Within HSEsol, L12 Pt3Al (under biaxial strain of +1% in the (111) plane) is found to have a density of states within about 0.2 eV of the Fermi level of 0.511 states/eV per atom and a mean Fermi velocity of 5.271 10⁵ m/s.
When unstrained FePt3 (Cu3Au type, Pm-3m) is measured, the ordered moment is 3.3 μB (for Fe, atomically ordered, neutron diffraction). Within r²SCAN, L12 FePt3 (Pm-3m) (-1.6% biaxial strain in the (001) plane) (remark: not the ground state) is found to have a density of states within about 0.2 eV of the Fermi level of 0.579 states/eV per atom, a mean Fermi velocity of 4.908 10⁵ m/s, a spin polarisation near the Fermi level of -15.74 % and a largest spin moment on one atom of 3.631 μB.
RuCo3Ag (R3m) (at 8 GPa) was studied in r²SCAN, where its density of states within about 0.2 eV of the Fermi level equals 0.798 states/eV per atom, its spin polarisation near the Fermi level equals -33.74 % and its largest spin moment on one atom equals 1.987 μB.
Within GGA-PBEsol, Mn3 Rh1 Ti4 (P4/mmm) (ε_[110] = -4.5%, uniaxial) is found to have a density of states within about 0.2 eV of the Fermi level of 0.821 states/eV per atom, an energy relative to the unstrained cell of 16.40 meV/atom and a uniaxial stress, positive in tension of -8.964 GPa.
Within GGA-PBEsol, C3 N1 Zr6 (C2) is found to have a density of states within about 0.2 eV of the Fermi level of 0.485 states/eV per atom.
Within MS0, Bi1 Co2 O6 Sb1 (R-3) (FM spin arrangement) is found to have a density of states within about 0.2 eV of the Fermi level of 0.730 states/eV per atom, a spin polarisation near the Fermi level of -100 % and a largest spin moment on one atom of 2.667 μB.
Al1 Hf2 Si2 (Immm) was studied in SCAN+rVV10, where its density of states within about 0.2 eV of the Fermi level equals 0.386 states/eV per atom.
Pd3Ag2 (P4/mmm) was studied in LDA (VWN), where its density of states within about 0.2 eV of the Fermi level equals 0.859 states/eV per atom.
Co1 Ir1 Mg1 Sn1 (F-43m) (under biaxial strain of +1.5% in the (110) plane) was studied in revTPSS, where its density of states within about 0.2 eV of the Fermi level equals 0.428 states/eV per atom, its mean Fermi velocity equals 5.196 10⁵ m/s, its spin polarisation near the Fermi level equals 38.56 % and its largest spin moment on one atom equals 0.712 μB.
Within HSE, Pd3Tl2SeS (R3m) is found to have a density of states within about 0.2 eV of the Fermi level of 0.403 states/eV per atom, a shear modulus (Hill average) of 10.44 GPa, a Young's modulus (Hill average) of 29.47 GPa, an elastic constant C11 of 73.86 GPa, an elastic constant C12 of 60.73 GPa and an elastic constant C13 of 39.12 GPa.
Within DFT-LDA, ordered Ta2Al0.5Ga0.5 (Cmmm) is found to have a density of states within about 0.2 eV of the Fermi level of 0.891 states/eV per atom.
In experiments on FePd (CuAuI type, P4/mmm), the ordered moment is 2.85 μB (for Fe). Within GGA-PBEsol, FePd (R-3m) is found to have a density of states within about 0.2 eV of the Fermi level of 0.858 states/eV per atom, a mean Fermi velocity of 3.842 10⁵ m/s, a spin polarisation near the Fermi level of -67.80 %, a largest spin moment on one atom of 2.845 μB and an orbital moment of the most magnetic element of 0.078 μB.
Within DFT-LDA, ordered CoAl0.75Ga0.25 (P4/mmm) (under 10 GPa pressure) is found to have a density of states within about 0.2 eV of the Fermi level of 0.486 states/eV per atom.
Zr2B3 (Cmcm) (-1% uniaxial strain along [001]) was studied in r2SCAN+SOC, where its density of states within about 0.2 eV of the Fermi level equals 0.356 states/eV per atom.
Within HSEsol, Ge6 Mo1 Zr2 (C222) is found to have a density of states within about 0.2 eV of the Fermi level of 0.210 states/eV per atom.
Within GGA-PBEsol, Fe4 V3 (I4/mmm) (remark: doubtful) is found to have a density of states within about 0.2 eV of the Fermi level of 0.603 states/eV per atom, a spin polarisation near the Fermi level of 4.23 % and a largest spin moment on one atom of 2.027 μB.